crystal; symmetry; case; functional; density of states within about 0.4 eV of the Fermi level [states/eV per atom]
ordered Hf2Se0.5S0.5; P-6m2, #187; neutral O_i, 24-atom cell; TPSS; 0.439